Crystal; Symmetry; Case; Method; Remark; Result; measured
Nb(001) surface; #229; 6.6 Å film; PET-MAD-S 1.6 (machine-learned potential); -; surface formation energy 2.63 J m-2; Nb (Im-3m): mean surface energy 2.1 J/m² (high temperature, printed temperature unit doubtful)
RuNi2Si6; #139; -; r2SCAN; -; density of states within about 0.2 eV of the Fermi energy 0.301 states/eV per atom; -
Mn2VPO7; Cm; -; PBEsol+U; -; total magnetic moment per atom 0.91 μB per atom; -
ordered Ge0.75Si0.25(11-20) surface; #156; 4.0 Å film, hydrogen-capped; PBE; -; surface energy referenced to the bulk and molecular H2 0.273 J m-2; -
fluorite-type PtSn2; Fm-3m; (111) surface, 15.1 Å film; LDA; -; density of states within about 0.2 eV of the Fermi energy 0.451 states/eV per atom; -
chalcopyrite In0.5Ga0.5P(110) surface; #122; 4.0 Å film; PBE; -; valence band maximum below the vacuum level 5.48 eV; -
BaZrO3; I4/mcm; neutral H interstitial, 30-atom cell, from the pure elements; PBE; -; E_form 2.16 eV; -
Co2Al5; P63/mmc; Si substituting for Al (next to 10 Al and 3 Co), 1 in 20; r2SCAN; -; substitution energy 0.47 eV; -
TiMoN2; #164; -; PBE; -; "unit-cell edge length a 2.865 Å; unit-cell parameter c 5.572 Å; density 7.205 g/cm³; mean nearest-neighbor separation 2.148 Å; minimum nearest-neighbour distance 2.133 Å"; -
Sn2S3Se; Pmc21; sheet, 2 layers; PBE+D3(BJ); -; "mean nearest-neighbor separation 2.606 Å; vertical height h between the lowest and highest atoms 9.062 Å; mean interlayer spacing ⟨d⟩ 5.946 Å"; -
ordered TiSi0.5Ge0.5; #47; neutral titanium vacancy defect (site 1 of 2), under -1.2% of biaxial strain in the (100) plane (on the ordered crystal's own axes), 32-atom cell, from the pure elements; PET-OMat-S (machine-learned potential); -; E_form 1.52 eV; -
BiSbTe3; #10; nanosheet, 2 layers; PBE+D3(BJ); -; cleavage energy Ecl 0.47 J m-2; -
Ti2CN; #166; -; PET-OMAD-S (machine-learned potential); -; E_f -1.48 eV per atom; -
Ga2Se3; #178; -; HSE06@PBE; -; calculated minimum direct band gap 2.037 eV; Ga2Se3 (α, sphalerite, F-43m): smallest direct gap 2.1 eV
Ag; -; (001) slab, about 12 Å thick, with Au for the outermost Ag; revPBE; -; workfunction 4.86 eV; -
SnSi7; P-43m; neutral Sn vacancy, 32-atom cell; PBEsol; doubtful: the moment doesn't fit the electron count, so bands are partly filled on this k-mesh; "M_tot per cell 0.664 μ_B; largest on-site spin moment 0.038 μ_B"; -
Ti3Co3SiGe2; #174; -; PBE; -; atomic volume 13.5 Å³/atom; -
Zn2AsBr; R3m; (11-20) surface, 10.1 Å film; PBEsol; -; valence band maximum below the vacuum level 4.98 eV; -
ScBiSb2Te6; #6; nanosheet, 1 layer; LDA; doubtful; valence band maximum below the vacuum level 5.52 eV; -
ordered Cd0.75Zn0.25Se(010) surface; #8; 6.3 Å film; HSE06@PBE; -; conduction band minimum below the vacuum level 3.73 eV; -
ZnTe; F-43m; (110) surface, 10.9 Å film; HSE06@PBE; -; conduction band minimum below the vacuum level 3.29 eV; ZnTe (cubic, F-43m): electron affinity 3.5 eV
VNbC2; #187; neutral niobium vacancy defect, 36-atom cell; LDA; -; density of states within about 0.4 eV of the Fermi energy 0.685 states/eV per atom; -
SnSi3; P3m1; (11-20) surface, 8.1 Å film, hydrogen-capped; LDA; -; conduction band minimum below the vacuum level 3.38 eV; -
trigonal Te(0001) surface; -; 10.0 Å film; WC; -; surface formation energy 0.50 J m-2; -
HfNbN2; #187; -; PBEsol; -; density of states within about 0.4 eV of the Fermi energy 0.355 states/eV per atom; -
Ta3MoCo2; #42; -; PBEsol; -; density of states within about 0.2 eV of the Fermi energy 0.890 states/eV per atom; -
CdHgSTe(11-20) surface; #156; 4.4 Å film; PBEsol; -; surface formation energy 0.14 J m-2; -
ordered In0.5Al0.5N; #156; neutral native aluminum interstitial, 36-atom cell, from the pure elements; PBEsol; -; E_form 3.92 eV; -
CsCl-type LiPb(110) surface; -; 7.4 Å film; PBEsol; -; workfunction 3.96 eV; -
Ga8Te2Se3S3; #156; -; PBE+D3(BJ); -; "density 4.823 g/cm³; mean nearest-neighbor separation 2.454 Å; unit-cell edge length a 3.791 Å; unit-cell parameter c 31.70 Å; mean Se–neighbor distance (3 nearest neighbors) 2.481 Å; mean S–neighbor distance (3 nearest neighbors) 2.403 Å"; -
hexagonal close-packed Ru; -; -; PBE; -; "unit-cell edge length a 2.719 Å; unit-cell parameter c 4.295 Å"; a = 2.7, c = 4.28 Å (hcp, 298 K)
C54 TiGe2(100) surface; -; 7.6 Å film; PW91; -; calculated Eg 0.00 eV; bulk TiGe2 (Fddd): band gap 0 eV (metallic, no gap)